DFT results

We ran r2SCAN meta-GGA on YMgInGe2 (space group P3m1) and found that its formation enthalpy is -0.55 eV/atom.

When Zr3Pd2Ga4 (space group C2/m) is calculated with r2SCAN meta-GGA, the formation enthalpy is -0.71 eV/atom.

When Y5Cu2Bi (space group I4/mcm) is calculated with r2SCAN meta-GGA, the formation enthalpy is -0.41 eV/atom.

When Ba4La3YTe8 (space group R-3m) is calculated with r²SCAN+rVV10, the formation enthalpy is -1.91 eV/atom.

We ran r2SCAN meta-GGA on Y3AgIn3Ge2 (space group P-62m) and found that its formation enthalpy is -0.64 eV/atom.

When Hf2GeSi (space group P21/m) is calculated with r2SCAN meta-GGA, the formation enthalpy is -0.78 eV/atom.

When Rb5AuO2S (space group P4/mmm) is calculated with r²SCAN+rVV10, the formation enthalpy is -1.15 eV/atom.

When ZrCr6Ge6 (space group Amm2) is calculated with r2SCAN meta-GGA, the formation enthalpy is -0.15 eV/atom.

We ran r2SCAN meta-GGA on Ti3Zn2Ga (space group P4/mmm) and found that its formation enthalpy is -0.35 eV/atom.

We ran r²SCAN+rVV10 on C14H12Cl2O2 (space group P-1) and found that its formation enthalpy is -0.17 eV/atom.

We ran r2SCAN meta-GGA on CaPd2Al4 (space group P4_2/mnm) and found that its formation enthalpy is -0.68 eV/atom.

We ran r2SCAN meta-GGA on RhPt6Ge (space group Fmmm) and found that its formation enthalpy is -0.10 eV/atom.

When RuIrF6 (space group R-3) is calculated with r2SCAN meta-GGA, the formation enthalpy is -1.70 eV/atom.

We ran r2SCAN meta-GGA on TiFe2Pd6 (space group Fmmm) and found that its formation enthalpy is -0.31 eV/atom.

When NiPd2Ga8 (space group C2/m) is calculated with r2SCAN meta-GGA, the formation enthalpy is -0.28 eV/atom.

We ran r2SCAN meta-GGA on Ce3MnAlS7 (space group P6_3) and found that its formation enthalpy is -2.00 eV/atom.